First-principles data

SrPdGa₂Si (Imm2) by r2SCAN => Bader partial charge averaged over Sr sites 1.36 e, Bader partial charge averaged over Pd sites -0.80 e, Bader partial charge averaged over Ga sites -0.08 e, Bader partial charge averaged over Si sites -0.41 e
YPt₂Cu₃ (P6/mmm) by r2SCAN => Bader partial charge averaged over Y sites 1.84 e, Bader partial charge averaged over Pt sites -0.95 e, Bader partial charge averaged over Cu sites 0.02 e
V6MnAl (Amm2) by r2SCAN => Bader partial charge averaged over V sites 0.19 e, Bader partial charge averaged over Mn sites -0.91 e, Bader partial charge averaged over Al sites -0.24 e
Zr₂Ni₃Ir₃ (Pmmm) by r2SCAN => Bader partial charge averaged over Zr sites 1.75 e, Bader partial charge averaged over Ni sites -0.19 e, Bader partial charge averaged over Ir sites -0.98 e
C₁₆H₁₅IN₂ (P1̄) by r2SCAN+rVV10 => Bader partial charge averaged over C sites 0.12 e, Bader partial charge averaged over H sites 0.10 e, Bader partial charge averaged over N sites -1.35 e, Bader partial charge averaged over I sites -0.73 e
CoAl₂ (Fd3̄m) by r2SCAN => Bader partial charge averaged over Co sites -3.34 e, Bader partial charge averaged over Al sites 1.67 e
Sr2AuAl3 (Fmmm) by r2SCAN => Bader partial charge averaged over Sr sites 1.37 e, Bader partial charge averaged over Au sites -2.22 e, Bader partial charge averaged over Al sites -0.17 e
Hf15In4Al (P4/mmm) by r2SCAN => Bader partial charge averaged over Hf sites 0.40 e, Bader partial charge averaged over In sites -1.28 e, Bader partial charge averaged over Al sites -0.92 e
Li₂AcRhH₈ (P3̄m1) by r2SCAN => Bader partial charge averaged over Li sites 0.89 e, Bader partial charge averaged over Ac sites 2.10 e, Bader partial charge averaged over Rh sites -0.07 e, Bader partial charge averaged over H sites -0.48 e
SrLa₅Sb₆ (C2/m) by r2SCAN+rVV10 => Bader partial charge averaged over Sr sites 1.40 e, Bader partial charge averaged over La sites 1.60 e, Bader partial charge averaged over Sb sites -1.56 e
CoGaGe₂ (Cmcm) by r2SCAN => Bader partial charge averaged over Co sites -0.34 e, Bader partial charge averaged over Ga sites 0.41 e, Bader partial charge averaged over Ge sites -0.03 e
NiPt₁₂Ga₃ (P4/mmm) by r2SCAN => Bader partial charge averaged over Ni sites 0.59 e, Bader partial charge averaged over Pt sites -0.30 e, Bader partial charge averaged over Ga sites 1.00 e
AgCd₃Zr₃F₂₀ (P6₃/m) by r2SCAN => Bader partial charge averaged over Ag sites 1.33 e, Bader partial charge averaged over Cd sites 1.57 e, Bader partial charge averaged over Zr sites 2.91 e, Bader partial charge averaged over F sites -0.74 e
BaAl₂Si₂ (I4/mmm) by r2SCAN => Bader partial charge averaged over Ba sites 1.31 e, Bader partial charge averaged over Al sites 1.78 e, Bader partial charge averaged over Si sites -2.44 e
Rb₆NpO₆ (R3̄) by r2SCAN+U => Bader partial charge averaged over Rb sites 0.81 e, Bader partial charge averaged over Np sites 2.74 e, Bader partial charge averaged over O sites -1.27 e
TiNi6Al (P4/mmm) by r2SCAN => Bader partial charge averaged over Ti sites 1.46 e, Bader partial charge averaged over Ni sites -0.58 e, Bader partial charge averaged over Al sites 2.02 e